Computed values

compound	symmetry	theory	remark	formation enthalpy [eV/atom]
Zr2TiCN2	P3m1	HSE06	doubtful: it includes the strain energy of another functional's geometry	-1.59
Hg4 Se2 Te3 Zn1	No. 160	HSE06	doubtful: it includes the strain energy of another functional's geometry	-0.34
Cd1 H4 K2	No. 139	PBEsol	-	-0.13
Mn1 Ni1 Te1	No. 160	OFR2	doubtful: it includes the strain energy of another functional's geometry	-0.19